Within rVV10, monoclinic FeRu₂Ni₂Cu [C2, #5] (remark: not the ground state; doubtful: it includes the strain energy of another functional's geometry) is found to have an energy of mixing from Ru3Ni2Cu and Fe3Ni2Cu in the C2 structure of 49.80 meV/atom.